crystal, space group, case, theory, remark, result, observed
Zr3TiO8, I-42m, -, LDA, -, computed width of the largest electronic gap close to EF 3.363 eV; computed occupied-unoccupied gap 3.363 eV, -
Ge7SnSi2, Imm2, -, PBE, -, mean atomic volume 24.4 Å3/atom, -
ScInN2(11-20) surface, R-3m, film thickness 9.9 Å, PBEsol, -, computed Eg (direct) 0.375 eV, -
InGaS2, P63mc, "isolated sheet, 4 ML", SevenNet-0+D3(BJ) (machine-learned potential), -, energy of cleavage 0.29 J m-2, -
PtNiAl2(100) surface, Pmn21, film thickness 6.2 Å, PBE, -, WF 4.68 eV, -
AlIn3P2AsSb, Pm, -, PBEsol, -, mean atomic volume 26.9 Å3/atom, -
Zr2SSe2Te, P3m1, "arsenic dopant on a selenium site (site 4 of 4), 1-in-12 replacement", PBE+D3(BJ), doubtful, mean density of states in a window of roughly ±0.4 eV centred on EF 0.485 states/eV per atom, -
Ti2NbCN2(001) surface, Immm, film thickness 9.1 Å, PBEsol, -, WF 3.19 eV, -
CdZnAl4O8, C2/m, -, HSE06@PBE, -, computed energy gap 4.09 eV, -
ScGaO3(100) surface, C2/m, film thickness 19.0 Å, MACE-MPA-0 (machine-learned potential), -, specific surface energy 0.54 J m-2, -
MgZn4Te5, R3m, -, PBE, -, elastic tensor component C13 23.28 GPa; elastic tensor component C33 77.75 GPa; elastic tensor component C44 16.23 GPa, -
Mg2AlIn, P2/m, "neutral Al interstitial, 32-atom cell", LDA, -, mean density of states in a window of roughly ±0.4 eV centred on EF 0.390 states/eV per atom, -
Mg4Zn4TeSe7, Pm, -, PBEsol, doubtful: it includes the strain energy of another functional's geometry, alloy formation enthalpy from the P3m1 parent compounds MgZnSe2 and MgZnTe2 22.50 meV atom⁻¹, -
Pb3SnTe3S, P4/mmm, -, MACE-MPA-0 (machine-learned potential), doubtful: the cell and its end members may not have kept one structure, alloy formation enthalpy from the P4/mmm parent compounds Pb3SnS4 and Pb3SnTe4 51.17 meV atom⁻¹, -
GaAlN2, P3m1, "neutral aluminum-site vacancy, supercell size: 36 atoms", HSE06@PBE, -, computed width of the largest electronic gap close to EF 1.975 eV; computed occupied-unoccupied gap 0.579 eV; net magnetic moment of the simulation cell (spin only) 3 μ_B; maximum site-projected spin moment 0.235 μ_B, -
HfZr2N3, P-3m1, -, rSCAN, -, mean density of states in a window of roughly ±0.4 eV centred on EF 0.252 states/eV per atom, -
W3MoSe4Te4, P3m1, "neutral tellurium-site vacancy (site 4 of 4), 36-atom cell, chemical potentials of the pure elements", PBE, doubtful: it includes the strain energy of another functional's geometry, E_f 1.91 eV, -
rock-salt PbSe(001) surface, -, film thickness 15.3 Å, PW91, -, CBM depth below vacuum 3.80 eV, PbSe (Fm-3m): electron affinity 4.2 eV
B2 CoFe(110) surface, -, film thickness 5.9 Å, PBE, -, WF 4.87 eV, -
Sn3N4, P31c, "neutral tin-site vacancy (site 1 of 2), supercell size: 28 atoms", PBEsol, -, mean outward relaxation of the nearest neighbours around the defect -0.007 angstrom; largest host-atom relaxation distance 0.535 angstrom, -
MoGeSi(110) surface, I4mm, film thickness 4.6 Å, PBEsol, -, average distance from each atom to its closest neighbor 2.517 angstrom; slab thickness between the outermost nuclei 2.552 angstrom; shortest interatomic distance 2.468 angstrom, -
ZnBi, Pbca, "(001) surface, 8.3 Å film", PBEsol, doubtful: the gap is so narrow that the bands may be crossed or inverted, computed Eg (direct) 0.169 eV, -
Ag2AlGaTe4, I-4, -, PBE, -, incompressibility 42 GPa, -
HgZn2SeTe2, P3m1, "(11-20) surface, 8.6 Å film", PBEsol, -, CBM depth below vacuum 3.95 eV, -